Computed values

* Fe2PdPtNi4B4 in Amm2: r2SCAN+rVV10 DOS within ~0.4 eV of E_F 0.638 states/eV per atom, spin polarization near E_F -32.94 %, maximum spin magnetic moment on a single atom 2.756 Bohr magnetons
* ordered AlP₀.₈As₀.₂ in #160: TASK m_h* (harmonic average over directions) 0.424 m0
* AlWS₄ in #65: r2SCAN average volume per atom 19.0 Å3/atom
* MoCs₂Br₅ in #123: PBEsol (remark: not the ground state) average volume per atom 37.6 Å3/atom
* W₃Nb in #225: mBEEF average volume per atom 15.8 Å3/atom
* Nb2Ru3 in I4/mmm: r2SCAN DOS within ~0.4 eV of E_F 0.650 states/eV per atom, frequency of the highest optical mode at Γ in the computed cell 262.3 1/cm
* ZrSi3CGe3 in R3m: PBEsol average volume per atom 19.7 Å3/atom
* Al₃Ru in #223: SevenNet-0 (machine-learned potential) enthalpy of formation -0.52 eV atom⁻¹